clean Ru(0001) slab versus a β-Si3N4(0001) slab with mixed termination (6.0 OH + 6.0 NH per nm²), initial uptake of (benzene)(1,3-cyclohexadiene)ruthenium with no inhibitor, under 10 Pa of precursor / transition-state theory on r²SCAN+rVV10 (no better than guessing on published processes) (remark: this method missed its lab check on sticking probabilities; first steps on ideal surfaces, not a film's selectivity; the limits are for a further step that takes 1 s or no time; the slab has a lower form; this approach missed its lab check on selectivity; uptake on Ru(0001) may be too high; uptake on hydroxylated Si3N4 may be too low) / lower limit of log10(uptake rate on Ru(0001) / uptake rate on hydroxylated Si3N4) at 150 °C: 7.5 / lower limit of log10(uptake rate on Ru(0001) / uptake rate on hydroxylated Si3N4) at 250 °C: 7.1 / lower limit of log10(uptake rate on Ru(0001) / uptake rate on hydroxylated Si3N4) at 350 °C: 6.9 / upper limit of the base-10 logarithm of the rate of uptake on Ru(0001) relative to that on hydroxylated Si3N4 at 150 °C: 18.4 / upper limit of the base-10 logarithm of the rate of uptake on Ru(0001) relative to that on hydroxylated Si3N4 at 250 °C: 18.5 / upper limit of the base-10 logarithm of the rate of uptake on Ru(0001) relative to that on hydroxylated Si3N4 at 350 °C: 18.6